compound & space group & system & functional & minimum ħω_p over polarizations [eV] & intermediate-to-maximum principal plasma frequency ratio & optical reflectivity at a wavelength of 633 nm [%] & plasmonic FOM (−Re ε/Im ε) at 633 nm & L* colour parameter & a* (redness/greenness) \\
\hline
BiTe & R$\bar{3}$m, #166 & wavelength: 633, thickness: 10 & r²SCAN & 0.31 & 1 & 61 & 0.00 & 84 & -1 \\